{"compound": "elementary step HCOOH* ⟶ COOH* + H* on a Ru(10-15) surface precovered with 2,3-dimethylbutadiene at 1.2 nm⁻²", "system": "1.69 nm² cell, dmbd: 2,3-dimethylbutadiene", "method": "r2SCAN+rVV10//rev-vdW-DF2", "remark": "the same calculation in rev-vdW-DF2 missed its lab check on clean surfaces' barriers; an adsorbed state may be short-lived", "energy barrier for the surface reaction from the adsorbed initial state [eV]": 0.57}
{"compound": "reaction Rh(CH2CHCHCH2)(Cp)* → Rh(Cp)* + CH2CHCHCH2* on Rh(111)", "method": "rev-vdW-DF2", "remark": "this method missed its lab check; an adsorbate's ring lies on the surface, and has nearly left its metal; DFT didn't follow the whole path", "energy barrier for the surface reaction from the adsorbed initial state [eV]": 0.64}
{"compound": "the reaction CH2CCHC* → CH2C* + CHC* on Ir(111) precovered with 3.9 C per nm²", "system": "1.03 nm² cell", "method": "RPBE//rev-vdW-DF2", "remark": "the layer rearranges into a higher form than its reference, and a lower one may exist; the search may have missed a lower arrangement of the layer", "energy barrier for the surface reaction from the adsorbed initial state [eV]": 1.65, "E_TS − E(separately adsorbed products) [eV]": 1.08, "ΔE_TS relative to the clean surface (gas-phase reference for both) [eV]": 1.09}
{"compound": "reaction Al(CH3CH(CH2)CH3)(Cp)* → Al(CH3CH(CH2)CH3)* + (Cp)* on Al/Cu-terminated η2-CuAl(001) (axes b < c < a)", "method": "rev-vdW-DF2", "remark": "this method missed its lab check", "energy barrier for the surface reaction from the adsorbed initial state [eV]": 0.04}